Calculations on C$_2$H$_5$ adsorbed on Mo(110) already carrying 2.9 (CH$_3$)$_3$CN adsorbates per square nanometre (A = 1.75 nm²) with rev-vdW-DF2 yield a minimum adsorbate–surface C–Mo distance of 2.26 Å, a minimum adsorbate–surface H–Mo distance of 2.10 Å, a length of the longest C-H bond within the adsorbed species of 1.15 Å and a d(C–C) in the adsorbate of 1.52 Å.